HfO4Si [I41/amd], P_Hf | DD-RSH-CAM | closest phosphorus–oxygen distance, charge state +1: 1.60 Å | distance of the P atom from the lattice site, charge +1: 0.88 Å | closest phosphorus–oxygen distance, charge state -1: 1.68 Å | distance of the P atom from the lattice site, charge -1: 0.63 Å | closest phosphorus–oxygen distance, charge state -2: 1.75 Å | distance of the P atom from the lattice site, charge -2: 0.46 Å